Calculated properties

LDA run on hexagonal chromium monoselenide [P6_3mc] (remark: doubtful: it includes the strain energy of another functional's geometry) finished: energy relative to the NiAs-type phase = 232.2 meV/atom
PET-MAD-S 1.6 (machine-learned potential) run on zinc-blende GaAs [F-43m] finished: energy relative to the NiAs-type phase = -450.1 meV/atom
AM05 run on cubic technetium mononitride [Pm-3m] (remark: doubtful: it includes the strain energy of another functional's geometry) finished: energy relative to the NiAs-type phase = -97.91 meV/atom
SCAN run on tetragonal molybdenum mononitride [I4/mmm] (remark: doubtful: it includes the strain energy of another functional's geometry) finished: energy relative to the NiAs-type phase = 217.9 meV/atom
PBE run on monoclinic tungsten mononitride [C2/m] (remark: doubtful: it includes the strain energy of another functional's geometry) finished: energy relative to the NiAs-type phase = 79.46 meV/atom